Cd2Mg5S7 (R3m) by r²SCAN -> average electron effective mass 0.29 m0
Ga5AlP2As4 (Pmm2), [010]–[001] shear strain: +5.4% by SCAN -> average electron effective mass 0.17 m0